Compound, Space group, System, Method, Remark, Result
non-crystalline Ga-Zn oxide of metal composition Ga:Zn = 5:1, -, "O atom (bonded to 3 Ga; 3.90 Å from the defect) at interstitial H (charge +1; as a hydroxyl; nearest metals Ga at 2.4 Å, Ga at 2.5 Å, Ga at 2.5 Å, Zn at 3.0 Å and Ga at 3.1 Å)", HSE06 on r²SCAN geometries, such values missed their lab check; a learned potential made the glass, ¹⁷O quadrupolar coupling constant C_Q 6.30 MHz
amorphous HfO2 between Ti3AlC(001) electrodes, -, O atom (bonded to 4 Hf at 2.04 to 2.56 Å; 3.2 Å from the defect's centre; 4.5 Å into the amorphous HfO2 from the electrode's outer plane) at F on O's site (1.8 Å into the amorphous HfO2 from the electrode's outer plane) in a stack, LAK ΔSCF on r²SCAN geometries, atoms' shifts narrowly missed their lab check; one small model of the interface; the stack's own moments are left out, change in the same atom's O 1s binding energy on introducing the defect 0.16 eV
pristine (0001) surface of hexagonal La2O3, -, "ordered monolayer of the carboxylic acid C19H38O2 (R-COOH → RCOO* + H*, R = octadecyl, H* on a surface anion), 3.74 molecules/nm², 2 per cell", rev-vdW-DF2, includes a rearrangement of the surface, "number of gauche torsions along the tails, Ng 0 per cell; average number of bonds anchoring the adsorbate to the surface 3 per molecule; mean d(O_mol–La_surf) 2.71 angstrom"
In2O3 (Ia-3) with Re on 3.12% of the In sites (9.5×10²⁰ cm⁻³), -, "periodic array of neutral dopants, site beside 6 O, at the undoped r2SCAN lattice, site symmetry -3, no spin-orbit coupling", HSE06 on r²SCAN geometries, not checked against measurements, penetration of the Fermi level into the conduction band of the impurity-free host with as many electrons in a uniform positive background 1.230 eV
4H-silicon carbide, "P6_3mc, No. 186", "Rh interstitial, 4H polytype, charge +2, spin 1/2, about Cs symmetry, nucleus: C with 4 Si at 1.88 to 1.99 Å and 1 Rh at 2.32 Å, 2.32 Å from the atom with the most spin", r²SCAN on HSE06 geometries, in a test radical the isotropic part was over 25% off the all-electron value, isotropic ¹³C hyperfine coupling constant 66.4 MHz; anisotropic ¹³C HFC A_aniso (A∥ = A_iso + 2A_aniso) 11.3 MHz
"hydroxylated α-Al2O3(0001), with 15.3 bridging OH per nm²", -, "loss peak (mostly the O-H stretch of weakly hydrogen-bonded OH bonded to two Al) in the infrared difference spectrum (after less before, reacting groups only, field normal to the surface, 20 cm-1 line width) of the step O-SiMe3* + TiCl4 → O-TiCl3* + SiMe3Cl (earlier: SiMe3(NMe2) binds at O-H and loses NMe2 as HNMe2), 1.4 nm² cell", r²SCAN+rVV10, such values missed their lab check in r2SCAN+rVV10; the product may have lower forms, harmonic frequency 3889 1/cm
AlN in the NaCl (B1) structure containing 8.33% lithium and 16.7% hafnium on the metal sites, -, "0 GPa, Al36Hf8Li4N48 quasirandom supercell, single configuration", r²SCAN+rVV10, -, "effective coordination of Al atoms 5.6; d_mean(Al), bond length 2.040 angstrom; effective coordination of Li atoms 5.7; d_mean(Li), bond length 2.162 angstrom; effective coordination of Hf atoms 5.8; d_mean(Hf), bond length 2.131 angstrom"
W2N (ditungsten nitride), "I4_1/amd, No. 141", "self-supporting film (orientation (101), thickness 0.75 nm), 12 layers of atoms, both sides ending in W and cut 0.94 Å out from the next N/W plane", DFT (r2SCAN), "magnetic here, unlike the bulk, perhaps spuriously", separation of atomic planes 1 and 2 from the top after relaxation 0.724 angstrom; signed vertical separation of layers 2 and 3 from the top after relaxation (negative: layers swapped) -0.028 angstrom; separation of atomic planes 3 and 4 from the top after relaxation 1.001 angstrom
P-stacked bilayer of GaSe-type AlTe on the sliding path AbbA/BccB → AbbA/CaaC, -, "stacking notation starts at the bottom, capitals mark anions", rev-vdW-DF2, the same calculation in r2SCAN+rVV10 missed its lab check; sensitive to the choice of valence shells, shear domain-wall width w from the Frenkel-Kontorova (FK) model 3.94 nm
amorphous In-Ga oxide (In:Ga = 1:1), -, "O atom (bonded to 2 In and 1 Ga at 1.81 to 2.17 Å), defect-free, quenched sample 5", r²SCAN with semicore states, such values missed their lab check; a learned potential made the glass, ¹⁷O quadrupolar coupling constant C_Q 5.04 MHz
wurtzite Al0.67Sc0.33N with As on 2.08% of the anion sites, -, "stress-free, one quasi-random Al32Sc16N47As cell, lowest unconstrained path found for polarization reversal in 48 formula units", DFT (r2SCAN), not checked against measurements, "energy barrier to polarisation reversal, ΔEb 57.0 meV per formula unit"
GaAs(110) with all Ga on-top sites singly occupied by OH and all As on-top sites by H, -, "band of the bend of OH bonded to Ga (the lower in wavenumber of 2 such; 2 modes per cell) at the reacting site after the step O-H* + MoO2Cl2 → O-MoO2Cl* + HCl, 1.4 nm² supercell", r²SCAN+rVV10, the product may have lower forms, harmonic band position averaged over modes with intensities as weights 851 1/cm; harmonic frequency with H replaced by D 639 1/cm
the aqueous cleavage of the In-As bond of InCl2(H2O)-AsH2 (a cluster model of InAs) by acid hydrolysis with H3O⁺, -, "3 further explicit waters, etchant at 1 mol/L, hydrolysis", r²SCAN-D4/SMD//B3LYP-D4, "this method missed its lab check; the metal has fewer neighbors than in many solids, so may react far more easily than its film; the metal may hold too few waters; ωB97M-V's barriers on metals are below measured ones", lg(k/s⁻¹) per bond from Eyring theory at 25 °C and c(etchant) = 1 mol/L 2.1
hafnon (hafnium orthosilicate), -, "complex of Si on the Hf site and Ti substituting for Hf, charge +1, spin 1/2, about C1 symmetry, nucleus: O with 1 Si at 1.64 Å and 2 Hf at 2.14 to 2.24 Å, 2.54 Å from the atom with the most spin", r²SCAN on HSE06 geometries, "the sign means little, as η is near 1", electric quadrupole interaction constant eQV_zz/h of O-17 -1.99 MHz
rutile (titania), -, "Os substituting for Ti, charge +1, spin 3/2, about D2h symmetry, nucleus: Ti with 6 O at 1.93 to 2.00 Å, 3.59 Å from the atom with the most spin, mean of 4 alike", r²SCAN on HSE06 geometries, not checked against measurements, ⁴⁷Ti quadrupolar coupling constant -18.9 MHz
"hydroxylated monoclinic HfO2(-111), with 2.3 terminal OH, 2.3 bridging OH and 2.3 H2O per nm²", -, "one impact of a neutral 50 eV Ar atom, incidence ⊥ surface, H 1.16 Å off the incident axis at height 0.2 Å, O 1.18 Å off it at depth 0.3 Å, slab T = 0 K, depth from the top host atom (+ below, − above)", r²SCAN molecular dynamics, "one trajectory, not a mean", nearest-neighbor distance dNN of the projectile at 0.8 fs 2.96 angstrom; nearest-neighbor distance dNN of the projectile at 5 fs 2.38 angstrom; nearest-neighbor distance dNN of the projectile at 9.2 fs 1.87 angstrom; nearest-neighbor distance dNN of the projectile at 13.4 fs 1.63 angstrom; nearest-neighbor distance dNN of the projectile at 17.8 fs 1.68 angstrom; nearest-neighbor distance dNN of the projectile at 22.7 fs 1.99 angstrom
Au (gold), "Fm-3m, No. 225", "self-supporting film (orientation (111), thickness 0.71 nm), slab of 3 atomic layers, ordered O adlayer (6.8 atoms/nm²) on the top surface", RPBE on rescaled r²SCAN geometries, this method missed its lab check on elements' work functions; partly reconstructed from the ideal cut, average work function of the top and bottom surfaces 5.59 eV
reaction of Ga(CH3)2I with HI to form Ga(CH3)I2 and CH4 in the gas phase, -, -, transition-state theory with Eckart tunneling on PBE0-D3(BJ)//ωB97X-D3(BJ), the same calculation in ωB97M-V missed its lab check on rates, log10 k_HPL at 100 °C (k in cm³/molecule/s) -16.6; log10 k_HPL at 200 °C (k in cm³/molecule/s) -15.9; log10 k_HPL at 300 °C (k in cm³/molecule/s) -15.4; log10 k_HPL at 400 °C (k in cm³/molecule/s) -15.0
layered hexagonal (held flat) AlN with Ga on 8.33% of the cation sites and Lu on 8.33% of the cation sites, -, "stress-free, one quasi-random Al40Ga4Lu4N48 cell", DFT (LDA), not checked against measurements, relative energy (wurtzite phase = 0) 197.0 meV per formula unit
pristine β-Ga2O3(010), -, "surface O atom (bonded to Ga, and to Mo of the adsorbate; 1.1 Å above the adsorbate-free surface's top heavy atom) beside reacted MoO2Cl2 (split into ClMoO2 (on Ga and O) and Cl (on Ga)), surface concentration Γ = 0.73 nm⁻²", r²SCAN on r²SCAN+rVV10 geometries, "the surface is metastable, as it has a lower form; other products may be lower", net Bader charge of the oxygen atom in the ground state -1.08 e; q_Bader(O) with the core hole (hole charge included) -0.69 e
"amorphous multicomponent oxide with In, Ga and Zn cations in a mole ratio of 1:2:1", -, "O atom (neighbours Ga at 1.77 Å (which has 3 O), Zn at 1.98 Å (4 O), In at 2.10 Å (5 O); 3.03 Å from the defect) at an O vacancy (charge 0; the missing O was bonded to 1 In and 2 Ga; nearest metals Ga at 1.6 Å, In at 1.9 Å, Ga at 2.4 Å, Zn at 2.8 Å and In at 3.6 Å), broadened by 1 eV, energy scale aligned to the experimental peak of ZnO", r²SCAN with a full core hole, not checked against measurements; a learned potential made the glass, peak absorption cross section at the oxygen K edge (1st peak out of 3) 0.92 Mb; O K-edge absorption cross section at the 2nd of 3 peaks 1.08 Mb; peak absorption cross section σ_peak at the oxygen K edge (3rd peak out of 3) 0.38 Mb
Rh atom dissolved interstitially in amorphous Y2Si2O7, -, "charge: 0, configurational average over supercells", DFT (r2SCAN), a learned potential made the glass, "Bader charge on the rhodium (Rh) atom before migration -0.03 e; total spin moment at the initial state (IS) of the hop 1 μ_B; NN distance of Rh (initial state, IS, of the migration path) 2.09 angstrom; network deformation energy of the glass in the initial configuration of the diffusion hop 2.21 eV"
α-cristobalite SiO2(101) with 4.9 single silanols per nm², -, "surface O atom (bonded to Si, and to B of the adsorbate; 0.1 Å below the adsorbate-free surface's top heavy atom; one of 2 alike) beside the adsorbed product of the step O-H* + O-BCl2* → (O)2BCl* + HCl (earlier: BCl3 binds at O-H and loses Cl as HCl), coverage 0.61 per nm²", r²SCAN on r²SCAN+rVV10 geometries, the product may have lower forms, net Bader charge of the oxygen atom in the ground state -1.60 e; q_Bader(O) with the core hole (hole charge included) -0.90 e; range of initial-state O 1s core-level shifts among like atoms (max − min) 0.21 eV
RuAl (ruthenium aluminide), "Pm-3m, No. 221", "Sb diffusion via vacancies, substitutional on the Al site, paired with an Al vacancy, chemical potentials limited by the elemental phases or spontaneous vacancy formation, competing compounds neglected", RPBE on r²SCAN geometries, the same calculation in r2SCAN missed its lab check; a structure wasn't relaxed in its final electronic state; the vacancy wasn't relaxed in its final electronic state; diffusion in real samples may be far faster, "activation energy of diffusion with equilibrium vacancies, Ru-rich 5.05 eV; activation energy of diffusion with equilibrium vacancies, Al-rich 6.32 eV"